First-principles data

According to PBEsol, F6 Ni1 Rh1 (R-3) has an average DOS within approximately ±0.4 eV of the Fermi level of 0.717 states/eV per atom, a near-EF spin polarization of -43.88 % and a largest local magnetic moment (spin contribution) of 1.730 Bohr magnetons.